1. KGaGeO₄ (space group I4̄), ordering with I4̄ symmetry, 100% of pairs unlike: hybrid DFT (HSE06) calculated E_g 5.39 eV
2. Zr₄Ti₂BSb₂ (space group Amm2), (100) plane strained biaxially by +2%: mBEEF calculated E_g 0.00 eV
3. PbRuO₃ (space group Pnma): hybrid DFT (HSE06) calculated E_g 0.00 eV
4. Cd₃Mg₂Se₅ (space group Imm2): hybrid DFT (HSE06) calculated E_g 2.24 eV
5. B1 sodium chloride: HSE06@PBE calculated E_g 6.46 eV [observed: band gap = 8.8 eV (single crystal, approximate, from Wannier-Mott exciton series limit)]
6. Ba₄BiTe₂I (space group I4/mmm): LAK calculated E_g 0.80 eV
7. Sn₃Si₃N₈ (space group C2): revPBE0 calculated E_g 3.53 eV
8. HfTiSSe2Te (space group Pm), +6.75% shear strain between [001] and [010]: HSE06+D3(BJ) (remark: doubtful: the cells may differ in a second way, such as a distortion that only some of them made, so their differences needn't come from the stated change) calculated E_g 0.28 eV